Calculated properties

With rev-vdW-DF2, we obtain for RuCl₄ (g) + 4 SiH(CH₃)₃ (g) = Ru (s) + 4 SiCl(CH₃)₃ (g) + 2 H₂ (g) (remark: this method missed its lab check, putting depositions too far uphill) an electronic reaction energy of -6.03 eV, a reaction free energy with each gas at 1 bar (200 °C) of -6.37 eV, a reaction free energy with each gas at 1 bar (300 °C) of -6.43 eV and a reaction free energy with each gas at 1 bar (400 °C) of -6.49 eV.
With r²SCAN+rVV10//rev-vdW-DF2, we obtain for the reaction Mo((CH3)3CN)2Cl2(g) + 3/5 N2O(g) → Mo(s) + 8/5 CH3C(CH3)NH(g) + 8/5 CH3CN(g) + 3/10 O2(g) + 2 HCl(g) (remark: this method missed its lab check, putting depositions too far uphill) an electronic reaction energy of 4.11 eV, a reaction free energy with each gas at 1 bar (200 °C) of 0.74 eV, a reaction free energy with each gas at 1 bar (300 °C) of 0.12 eV and a reaction free energy with each gas at 1 bar (400 °C) of -0.49 eV.